First-principles data

Crystal	Symmetry	Theory	Nearest-neighbour bond length d(Ru–O) [Å]	Nearest-neighbour bond length d(Bi–O) [Å]	Nearest-neighbour bond length d(Ca–O) [Å]
Ca3BiRu4O14	R-3m, No. 166	r2SCAN	1.94	2.16	2.22